{"formula": "NiRhIn2", "sg": "Fm-3m, cubic", "xc": "r2SCAN+rVV10", "formation energy ΔEcp relative to the most competing phases [meV atom⁻¹]": 79}